At the r²SCAN level, BaSrHfNbO6 (space group F-43m) shows a density of states within about 0.2 eV of the Fermi energy of 0.230 states/eV per atom.

According to WC, AgW2O6 (space group Fm-3m) has a density of states within about 0.2 eV of the Fermi energy of 0.156 states/eV per atom.

At the r²SCAN level, C54 TiSi2 (+1% (001) biaxial strain) shows a density of states within about 0.2 eV of the Fermi energy of 0.346 states/eV per atom.

According to PBEsol, Na2CoNiO4 (space group P-3m1) (+1.6% (0001) biaxial strain) has a density of states within about 0.2 eV of the Fermi energy of 0.351 states/eV per atom, a spin polarization near E_F of 76.89 %, a highest spin magnetic moment among all atomic sites of 0.734 Bohr magnetons, a strain energy of 4.745 meV atom⁻¹ and a mean biaxial stress (tension positive) of 5.126 GPa.

At the PBEsol level, NaCl-type YSb shows a density of states within about 0.2 eV of the Fermi energy of 0.148 states/eV per atom.

At the PBE level, CrWN2 (space group P-3m1) (remark: doubtful) shows a density of states within about 0.2 eV of the Fermi energy of 0.689 states/eV per atom and an average v_F of 4.340 10⁵ m/s.

At the PBE level, Y2SbBi (space group R-3m) shows a density of states within about 0.2 eV of the Fermi energy of 0.154 states/eV per atom and an average v_F of 7.482 10⁵ m/s.

According to AM05, CoPd3Ni2Si3 (space group I-4m2) (at 3 GPa) has a density of states within about 0.2 eV of the Fermi energy of 0.654 states/eV per atom.

At the LAK level, WC-type TaN (-2% (0001) biaxial strain) shows a density of states within about 0.2 eV of the Fermi energy of 0.022 states/eV per atom, a strain energy of 24.01 meV atom⁻¹ and a mean biaxial stress (tension positive) of -17.82 GPa.

According to PBEsol, NiAl (space group R-3m) (input structure in space group C2/m) has a density of states within about 0.2 eV of the Fermi energy of 0.396 states/eV per atom, an average v_F of 6.297 10⁵ m/s and a relative energy E_rel vs. the CuPt-type polymorph of 0.940 meV atom⁻¹.

At the r2SCAN+rVV10 level, Sr2ZrRuO6 (space group I4/m) (remark: doubtful: the average over energy may be far from the value at the Fermi level itself, and can even change the other way) shows a density of states within about 0.2 eV of the Fermi energy of 0.276 states/eV per atom.

According to PBEsol, HfTiSe4 (space group Cmmm) (+4.5% [100] uniaxial strain) has a density of states within about 0.2 eV of the Fermi energy of 0.138 states/eV per atom, a strain energy of 19.38 meV atom⁻¹ and a σ_uniaxial (tensile > 0) of 5.724 GPa.